Calculated properties

At the DFT-r2SCAN level, the (20-1) face of PtSc3Ge3 (C2/m) shows an electron work function of 3.26 eV.
According to DFT-r2SCAN, the (0001) face of AlLaSi2 (P-3m1) has an electron work function of 4.31 eV.
At the DFT-r2SCAN level, the (10-13) face of dinickel germanide (P63/mmc) (NM calculation) shows an electron work function of 4.69 eV.
According to r²SCAN+rVV10, the (111) surface of LaSnBi (Cmcm) has an electron work function of 3.79 eV.
According to DFT-r2SCAN, the (010) face of Au5Pd2 (C2/c) has an electron work function of 5.20 eV.
At the DFT-r2SCAN level, the (01-15) face of AlFe3Ho2 (R-3m) shows an electron work function of 3.41 eV.
According to DFT-r2SCAN, the (103) surface of MnFeGa2 (P4/mmm) has an electron work function of 4.41 eV.
At the DFT-r2SCAN level, the (110) face of Cu3BiS4 (Pmn21) shows an electron work function of 5.56 eV.